Simulation summary

Formula	Symmetry	Theory	Volume [Å³/atom]
MgB₂GeO₆	#148	DFT-PBEsol	8.7
TaTiFe₄	#216	AM05	12.3